Computed values

An O atom (neighbours Ga at 1.87 Å (which has 4 O), Ga at 1.95 Å (6 O), In at 2.07 Å (5 O)) in melt-quenched amorphous InGaZnO4 (quench rate 3 K/ps) (quenched sample no. 5, free of defects, convolved with a 1 eV broadening function, energies calibrated on the observed peak of ZnO) was studied in r2SCAN with half a core hole (remark: such values missed their lab check; a learned potential made the glass), where its oxygen K-edge photoabsorption onset (defined by σ reaching 0.25 Mb) equals 532.14 eV, its centre of gravity of the oxygen K-edge X-ray absorption spectrum over 528–548 eV equals 539.05 eV, its photon energy of the 1st of 5 absorption maxima at the oxygen K edge equals 535.1 eV, its position of the 2nd of 5 oxygen K-edge absorption peaks equals 537.4 eV, its O K-edge XANES peak position (peak 3 of 5) equals 539.9 eV and its location of the 4th of 5 maxima in the O K-edge absorption cross-section equals 541.3 eV.

Within r2SCAN with a full core hole, an O atom (neighbours Ga at 1.79 Å (which has 4 O), Ga at 1.97 Å (5 O), In at 2.11 Å (6 O)) in amorphous In-Ga oxide (In:Ga = 1:2) (defect-free, quenched sample 7, 1 eV broadening, energy scale calibrated to ZnO's measured peak) (remark: such values missed their lab check; a learned potential made the glass) is found to have an oxygen K-edge photoabsorption onset (defined by σ reaching 0.25 Mb) of 532.33 eV, a centre of gravity of the oxygen K-edge X-ray absorption spectrum over 528–548 eV of 538.81 eV, a photon energy of the 1st of 4 absorption maxima at the oxygen K edge of 534.0 eV, a position of the 2nd of 4 oxygen K-edge absorption peaks of 535.8 eV, an O K-edge XANES peak position (peak 3 of 4) of 540.3 eV and a location of the 4th of 4 maxima in the O K-edge absorption cross-section of 544.7 eV.

An O atom (of a hydroxyl; neighbours Zn at 2.02 Å (which has 4 O), Ga at 2.03 Å (5 O), In at 2.30 Å (6 O); H at 0.971 Å; 0.97 Å from the defect) at interstitial H (charge +1; as a hydroxyl; nearest metals Ga at 2.4 Å, In at 2.5 Å, Ga at 2.5 Å, Zn at 2.6 Å and Ga at 2.9 Å) in amorphous In-Ga-Zn-O (In:Ga:Zn = 2:2:1) (spectrum broadened by 1 eV, photon energies calibrated using the experimental ZnO peak) was studied in LAK with a full core hole on r2SCAN geometries (remark: such values missed their lab check; a learned potential made the glass), where its oxygen K-edge photoabsorption onset (defined by σ reaching 0.25 Mb) equals 534.13 eV, its centre of gravity of the oxygen K-edge X-ray absorption spectrum over 528–548 eV equals 539.32 eV, its photon energy of the 1st of 4 absorption maxima at the oxygen K edge equals 536.4 eV, its position of the 2nd of 4 oxygen K-edge absorption peaks equals 540.2 eV, its O K-edge XANES peak position (peak 3 of 4) equals 543.5 eV and its location of the 4th of 4 maxima in the O K-edge absorption cross-section equals 547.2 eV.

An O atom (neighbours In at 2.01 Å (which has 4 O), In at 2.07 Å (6 O), In at 2.14 Å (5 O)) in amorphous ternary oxide containing indium and zinc in a mole ratio of 2 to 1 (quenched sample no. 2, free of defects, convolved with a 1 eV broadening function, energies calibrated on the observed peak of ZnO) was studied in LAK with a full core hole on r2SCAN geometries (remark: such values missed their lab check; a learned potential made the glass), where its oxygen K-edge photoabsorption onset (defined by σ reaching 0.25 Mb) equals 531.14 eV, its centre of gravity of the oxygen K-edge X-ray absorption spectrum over 528–548 eV equals 538.56 eV, its photon energy of the 1st of 4 absorption maxima at the oxygen K edge equals 532.7 eV, its position of the 2nd of 4 oxygen K-edge absorption peaks equals 535.3 eV, its O K-edge XANES peak position (peak 3 of 4) equals 536.7 eV and its location of the 4th of 4 maxima in the O K-edge absorption cross-section equals 539.4 eV.

Within r2SCAN with half a core hole, an O atom (neighbours Zn at 1.89 Å (which has 4 O), Zn at 1.90 Å (4 O), In at 2.19 Å (5 O); 3.12 Å from the defect) at an O vacancy (charge 0; the missing O was bonded to 2 In and 2 Zn; nearest metals Zn at 1.5 Å, Zn at 1.6 Å, In at 2.3 Å, In at 2.6 Å and Zn at 2.9 Å) in amorphous In-Zn oxide (In:Zn = 1:2) (1 eV broadening, energy scale calibrated to ZnO's measured peak) (remark: such values missed their lab check; a learned potential made the glass) is found to have an oxygen K-edge photoabsorption onset (defined by σ reaching 0.25 Mb) of 531.00 eV, a centre of gravity of the oxygen K-edge X-ray absorption spectrum over 528–548 eV of 538.40 eV, a photon energy of the 1st of 3 absorption maxima at the oxygen K edge of 533.6 eV, a position of the 2nd of 3 oxygen K-edge absorption peaks of 538.9 eV and an O K-edge XANES peak position (peak 3 of 3) of 543.1 eV.

An O atom (neighbours Ga at 1.83 Å (which has 4 O), Zn at 1.95 Å (4 O), In at 2.08 Å (6 O); 1.52 Å from the defect) at an O vacancy (charge +2; the missing O was bonded to 2 In and 1 Ga; nearest metals Ga at 2.2 Å, In at 2.3 Å, In at 2.4 Å, Zn at 3.0 Å and In at 3.0 Å) in amorphous In-Ga-Zn-O (In:Ga:Zn = 4:1:1) (spectrum broadened by 1 eV, photon energies calibrated using the experimental ZnO peak) was studied in LAK with a full core hole on r2SCAN geometries (remark: such values missed their lab check; a learned potential made the glass; includes a lasting rearrangement of the glass), where its oxygen K-edge photoabsorption onset (defined by σ reaching 0.25 Mb) equals 532.11 eV, its centre of gravity of the oxygen K-edge X-ray absorption spectrum over 528–548 eV equals 538.69 eV, its photon energy of the 1st of 4 absorption maxima at the oxygen K edge equals 534.2 eV, its position of the 2nd of 4 oxygen K-edge absorption peaks equals 536.2 eV, its O K-edge XANES peak position (peak 3 of 4) equals 541.4 eV and its location of the 4th of 4 maxima in the O K-edge absorption cross-section equals 546.6 eV.

Within r2SCAN with half a core hole, an O atom (of a hydroxyl; neighbours Zn at 1.97 Å (which has 5 O), Zn at 2.03 Å (5 O), Zn at 2.10 Å (5 O); H at 0.969 Å; 0.97 Å from the defect) at interstitial H (charge +1; as a hydroxyl; nearest metals Zn at 2.4 Å, Zn at 2.5 Å, Zn at 2.6 Å, Zn at 2.6 Å and Zn at 2.7 Å) in amorphous ternary oxide containing indium and zinc in a mole ratio of 1 to 5 (spectrum broadened by 1 eV, photon energies calibrated using the experimental ZnO peak) (remark: such values missed their lab check; a learned potential made the glass; includes a lasting rearrangement of the glass) is found to have an oxygen K-edge photoabsorption onset (defined by σ reaching 0.25 Mb) of 533.96 eV, a centre of gravity of the oxygen K-edge X-ray absorption spectrum over 528–548 eV of 540.33 eV and an energy of the absorption maximum in the single-peaked O K-edge spectrum of 539.0 eV.

Within LAK with a full core hole on r2SCAN geometries, an O atom (neighbours Ga at 1.81 Å (which has 4 O), Ga at 1.84 Å (4 O), Ga at 2.03 Å (5 O)) in amorphous-phase Ga2O3 (quenched sample no. 7, free of defects, convolved with a 1 eV broadening function, energies calibrated on the observed peak of ZnO) (remark: such values missed their lab check; a learned potential made the glass) is found to have an oxygen K-edge photoabsorption onset (defined by σ reaching 0.25 Mb) of 532.01 eV, a centre of gravity of the oxygen K-edge X-ray absorption spectrum over 528–548 eV of 539.10 eV, a photon energy of the 1st of 3 absorption maxima at the oxygen K edge of 534.5 eV, a position of the 2nd of 3 oxygen K-edge absorption peaks of 539.0 eV and an O K-edge XANES peak position (peak 3 of 3) of 542.1 eV.